* InGaZnO4 (amorphous, low density, 5.53 g/cm³), O atom (neighbours Ga at 1.82 Å (which has 4 O), Zn at 2.02 Å (5 O), In at 2.08 Å (5 O); 2.38 Å from the defect) at an O vacancy (charge +2; the missing O was bonded to 1 In and 2 Ga; nearest metals In at 2.3 Å, Ga at 2.5 Å, Zn at 2.9 Å, Ga at 3.1 Å and Ga at 3.5 Å): r2SCAN (remark: such values missed their lab check; a learned potential made the glass) C_Q(¹⁷O) 5.73 MHz, electric-field-gradient (EFG) asymmetry η 0.44
* amorphous In-Ga-Zn oxide (In:Ga:Zn = 1:3:2), O atom (bonded to 2 Ga and 1 Zn; 3.41 Å from the defect) at an O vacancy holding one H (charge -1; as H on metal; the missing O was bonded to 2 Ga and 1 Zn; nearest metals Zn at 1.2 Å, Ga at 1.8 Å, Ga at 2.2 Å, Zn at 3.1 Å and Zn at 3.6 Å): HSE06 on r²SCAN geometries (remark: such values missed their lab check; a learned potential made the glass; metals trap two of the electrons, and in HSE06 such forms are almost never as stable as charge +1; includes a lasting rearrangement of the glass) C_Q(¹⁷O) 5.06 MHz
* amorphous indium zinc oxide with an atomic In:Zn ratio of 1:3, O atom (bonded to 4 Zn; 3.85 Å from the defect) at interstitial H (charge +1; as a hydroxyl; nearest metals Zn at 2.3 Å, In at 2.7 Å, Zn at 2.7 Å, Zn at 2.8 Å and In at 2.8 Å): LAK on r²SCAN geometries (remark: such values missed their lab check; a learned potential made the glass; the sign means little, as η is near 1) C_Q(¹⁷O) -1.93 MHz
* In-Ga-Zn oxide (amorphous, 5:1:6 metal atomic ratio), O atom (bonded to 4 In; 2.82 Å from the defect) at interstitial H (charge -1; as a hydroxyl; nearest metals In at 2.6 Å, Zn at 2.6 Å, In at 2.7 Å, Zn at 2.7 Å and In at 2.8 Å): HSE06 on r²SCAN geometries (remark: such values missed their lab check; a learned potential made the glass; the structure isn't a minimum in HSE06; it may ionize in a larger cell; metals trap two of the electrons, and in HSE06 such forms are almost never as stable as charge +1) C_Q(¹⁷O) 2.30 MHz
* In-Ga-Zn oxide (amorphous, 3:1:2 metal atomic ratio), O atom (bonded to 2 In and 1 Zn at 1.92 to 2.11 Å), defect-free, melt-quenched sample 6: r²SCAN with semicore states (remark: such values missed their lab check; a learned potential made the glass) C_Q(¹⁷O) 5.27 MHz
* amorphous indium gallium oxide with an atomic In:Ga ratio of 3:1, O atom (bonded to 3 In and 1 Ga; 3.81 Å from the defect) at an O vacancy (charge +2; the missing O was bonded to 4 In; nearest metals In at 2.0 Å, In at 2.2 Å, In at 2.3 Å, In at 3.0 Å and Ga at 3.2 Å): r2SCAN (remark: such values missed their lab check; a learned potential made the glass) C_Q(¹⁷O) 1.55 MHz, electric-field-gradient (EFG) asymmetry η 0.23
* amorphous indium zinc oxide with an atomic In:Zn ratio of 5:1, O atom (bonded to 2 In and 1 Zn; 3.44 Å from the defect) at interstitial H (charge +1; as a hydroxyl; nearest metals In at 2.4 Å, In at 2.5 Å, In at 2.6 Å, In at 2.8 Å and In at 3.3 Å): HSE06 on r²SCAN geometries (remark: such values missed their lab check; a learned potential made the glass) C_Q(¹⁷O) 4.53 MHz
* amorphous In-Ga-Zn oxide (In:Ga:Zn = 4:1:1), O atom (bonded to 3 In; to 3 In and 1 Zn without the defect; 2.36 Å from the defect) at an O vacancy (charge +2; the missing O was bonded to 3 In and 1 Ga; nearest metals In at 2.2 Å, Ga at 2.2 Å, In at 2.4 Å, In at 2.7 Å and Zn at 3.0 Å): r2SCAN (remark: such values missed their lab check; a learned potential made the glass; includes a lasting rearrangement of the glass) C_Q(¹⁷O) 5.62 MHz, electric-field-gradient (EFG) asymmetry η 0.21
* amorphous indium gallium oxide with an atomic In:Ga ratio of 2:1, O atom (bonded to 3 In and 1 Ga; 3.01 Å from the defect) at an O vacancy holding two H (charge +2; as one H on metal and a hydroxyl; the missing O was bonded to 3 In and 1 Ga; nearest metals In at 2.1 Å, Ga at 2.1 Å, In at 2.4 Å, In at 2.6 Å and In at 3.3 Å): HSE06 on r²SCAN geometries (remark: such values missed their lab check; a learned potential made the glass) C_Q(¹⁷O) 2.51 MHz
* In-Ga-Zn oxide (amorphous, 1:1:4 metal atomic ratio), O atom (bonded to 1 In and 3 Zn; 2.84 Å from the defect) at interstitial H (charge -1; as H on metal; nearest metals Zn at 1.7 Å, Zn at 1.8 Å, Zn at 2.2 Å, Zn at 2.7 Å and Zn at 2.9 Å): LAK on r²SCAN geometries (remark: such values missed their lab check; a learned potential made the glass; usually not the lowest form at this charge) C_Q(¹⁷O) -3.28 MHz